Simulation summary

1. SiO2 on Si3N4, N atom (bonded to 3 Si at 1.85 to 1.87 Å and 1 Se at 1.93 Å; bonded to the added Se; 3.4 Å into the amorphous Si3N4 from the interface) at an N dangling bond (backed by two Si) with Se in place of the N (charge +2; 5.3 Å into the amorphous Si3N4 from the interface) in a stack: PBEsol ΔSCF on HSE06 geometries (remark: atoms' shifts narrowly missed their lab check; one small model of the interface) core-level N 1s binding-energy shift (relative to the mean line inside the amorphous Si3N4 without the defect) 2.17 eV, initial-state part of the N 1s shift (relative to the mean line inside the amorphous Si3N4 without the defect) 2.83 eV, final-state (screening) part of the N 1s shift (relative to the mean line inside the amorphous Si3N4 without the defect) -0.66 eV
2. clean GaN(10-10), N atom (bonded to 3 H, and to Ga of the surface; donating an H bond to N) of intact adsorbed NH3, θ = 1.01 nm⁻²: HSE06 ΔSCF on r2SCAN+rVV10 geometries (remark: not checked against measurements) core-level N 1s binding-energy shift (relative to N bonded to 3 H in gaseous NH3) 0.21 eV
3. surface-hydroxylated bixbyite-structured In2O3(111) bearing 3.4 bridge-bonded OH per nm², N atom (in NH2; bonded to 2 H, and to 2 In of the surface) of the adsorbed product of the step OH* + NH3 → NH2* + H2O, θ = 0.56 nm⁻²: HSE06 ΔSCF on r2SCAN+rVV10 geometries (remark: not checked against measurements; the product may have lower forms) core-level N 1s binding-energy shift (relative to N bonded to 3 H in gaseous NH3) -3.16 eV
4. pristine Cu(111), N atom (bonded to 2 H and Si, and to Cu of the surface) of intact adsorbed SiMe3(NH2), θ = 1.14 nm⁻²: RPBE ΔSCF on r2SCAN+rVV10 geometries (remark: not checked against measurements) core-level N 1s binding-energy shift (relative to N bonded to 2 H and Si in gaseous SiMe3(NH2), after adding the adsorbate-free surface's work function) -0.49 eV
5. bare Ru(0001), N atom (bonded to H, C and Si; one of 2 alike) of intact adsorbed SiH2(NHtBu)2, coverage 0.63 per nm²: RPBE ΔSCF on r2SCAN+rVV10 geometries (remark: not checked against measurements; at best metastable, as a reacted form is lower) core-level N 1s binding-energy shift (relative to N bonded to H, C and Si in gaseous SiH2(NHtBu)2, after adding the adsorbate-free surface's work function) -0.74 eV
6. clean Si0.5Ge0.5(100)-p(2×2) with buckled dimers, N atom (in C6H18N3Sn; bonded to 2 C and Sn, and to Si of the surface) of reacted Sn(NMe2)4 (split into C6H18N3Sn (on Ge and Si) and C2H6N (on Si)), θ = 0.82 nm⁻²: PBEsol ΔSCF on r2SCAN+rVV10 geometries (remark: not checked against measurements; one random arrangement of the alloy; other products may be lower) core-level N 1s binding-energy shift (relative to N bonded to 2 C and Sn in gaseous Sn(NMe2)4) 0.74 eV
7. TiN(001)/m-HfO2(010)/TiN(001) (+3.7 O/nm²), N atom (bonded to 5 Ti at 2.09 to 2.27 Å and 1 La at 2.87 Å; bonded to the added La; in the electrode's outer plane) at La on Hf's site (2.8 Å into the monoclinic HfO2(010) from the electrode's outer plane) in a stack: r2SCAN ΔSCF (remark: atoms' shifts narrowly missed their lab check; one small model of the interface) core-level N 1s binding-energy shift (relative to the same atom without the defect) 0.12 eV
8. fluorinated monoclinic HfO2(-111) with a surface F density of 18.3 × 10¹⁴ cm⁻², N atom (bonded to 2 C and Ta; N-C 1.45 Å, N-Ta 2.04 Å) of intact adsorbed Ta(NMe2)5, θ = 0.76 nm⁻²: r2SCAN ΔSCF on r2SCAN+rVV10 geometries (remark: not checked against measurements; the surface is metastable, as it has a lower form; a bond of the surface opens) core-level N 1s binding-energy shift (relative to N bonded to 2 C and Ta in gaseous Ta(NMe2)5, a mean over 5 such atoms) 2.97 eV, initial-state part of the N 1s shift (relative to N bonded to 2 C and Ta in gaseous Ta(NMe2)5, a mean over 5 such atoms) 3.73 eV, final-state (screening) part of the N 1s shift (relative to N bonded to 2 C and Ta in gaseous Ta(NMe2)5, a mean over 5 such atoms) -0.76 eV
9. pristine Ir(111), N atom (bonded to 2 C and Ta, and to Ir of the surface; one of 3 alike) of intact adsorbed Ta(NMe2)5, θ = 0.98 nm⁻²: PBEsol ΔSCF on r2SCAN+rVV10 geometries (remark: not checked against measurements; partly dissociated, with a bond stretched by over 18%) core-level N 1s binding-energy shift (relative to N bonded to 2 C and Ta in gaseous Ta(NMe2)5, a mean over 5 such atoms, after adding the adsorbate-free surface's work function) 1.30 eV
10. clean MgO(100), N atom (bonded to C and W, and to Mg of the surface) of intact adsorbed W(NtBu)2(NMe2)2, θ = 0.57 nm⁻²: HSE06 ΔSCF on r2SCAN+rVV10 geometries (remark: not checked against measurements) core-level N 1s binding-energy shift (relative to N bonded to C and W in gaseous W(NtBu)2(NMe2)2) -0.12 eV
11. β-Si3N4(0001) surface with 6.0 NH2 and 6.0 NH groups per nm², N atom (in C6H18N3Si; bonded to 2 C and Si; one of 3 alike) of the adsorbed product of the step N-H* + SiH(NMe2)3 → N-Si(NMe2)3* + H2, θ = 0.67 nm⁻²: PBEsol ΔSCF on r2SCAN+rVV10 geometries (remark: not checked against measurements; the product may have lower forms) core-level N 1s binding-energy shift (relative to N bonded to 2 C and Si in gaseous SiH(NMe2)3) -1.24 eV
12. amorphous Al2O3 film with TiN(001) top and bottom electrodes and 5.2 × 10¹⁴ cm⁻² of extra oxygen, N atom (bonded to 5 Ti at 2.07 to 2.20 Å; 3.1 Å from the defect's centre; in the electrode's outer plane) at N on O's site (1.9 Å into the amorphous Al2O3 from the electrode's outer plane) in a stack: PBEsol ΔSCF on r2SCAN geometries (remark: atoms' shifts narrowly missed their lab check; one small model of the interface; the stack has a lower, rebuilt form) core-level N 1s binding-energy shift (relative to the same atom without the defect) -0.14 eV, initial-state part of the N 1s shift (relative to the same atom without the defect) -0.16 eV, final-state (screening) part of the N 1s shift (relative to the same atom without the defect) 0.02 eV
13. Al2SiO5 layer on the (0001) surface of GaN, N atom (bonded to 1 Ge at 1.80 Å and 3 Ga at 2.00 to 2.08 Å; bonded to the added Ge; 1.5 Å into the GaN from the interface at the Ga face (0001) of GaN) at a Ga dangling bond (backed by three N) with Ge in place of the Ga (charge +2; 1.3 Å into the GaN from the interface at the Ga face (0001) of GaN) in a stack: PBEsol ΔSCF on HSE06 geometries (remark: atoms' shifts narrowly missed their lab check; one small model of the interface) core-level N 1s binding-energy shift (relative to the same atom without the defect) 1.73 eV, initial-state part of the N 1s shift (relative to the same atom without the defect) 1.90 eV, final-state (screening) part of the N 1s shift (relative to the same atom without the defect) -0.17 eV
14. Si3N4 on the polar faces of Al0.25Ga0.75N, N atom (bonded to 1 H at 1.03 Å, 2 Si at 1.90 to 1.91 Å and 1 Ga at 2.12 Å; 4.0 Å from the defect's centre; 1.4 Å into the amorphous Si3N4 from the interface at the metal face (0001) of Al0.25Ga0.75N) at a Ga dangling bond (backed by three N) (charge +1; 1.1 Å into the Al0.25Ga0.75N from the interface at the metal face (0001) of Al0.25Ga0.75N) in a stack: PBEsol ΔSCF on HSE06 geometries (remark: atoms' shifts narrowly missed their lab check; one small model of the interface) core-level N 1s binding-energy shift (relative to the same atom without the defect) 0.44 eV, initial-state part of the N 1s shift (relative to the same atom without the defect) 0.43 eV, final-state (screening) part of the N 1s shift (relative to the same atom without the defect) 0.01 eV
15. bare a-InGaZnO4, N atom (in C8H24N4Ta; bonded to 2 C and Ta; N-C 1.45 Å, N-Ta 2.05 Å) of the adsorbed product of the step Ta(NMe2)5 → Ta(NMe2)4* + NMe2*, θ = 0.86 nm⁻²: PBEsol ΔSCF on r2SCAN+rVV10 geometries (remark: not checked against measurements; one small patch, and a learned potential made the glass; the product may have lower forms) core-level N 1s binding-energy shift (relative to N bonded to 2 C and Ta in gaseous Ta(NMe2)5, a mean over 5 such atoms) 0.66 eV
16. clean InP(110), N atom (bonded to 2 C and Hf, and to In of the surface) of intact adsorbed HfCp(NMe2)3, θ = 0.68 nm⁻²: HSE06 ΔSCF on r2SCAN+rVV10 geometries (remark: not checked against measurements) core-level N 1s binding-energy shift (relative to N bonded to 2 C and Hf in gaseous HfCp(NMe2)3, a mean over 3 such atoms) 0.47 eV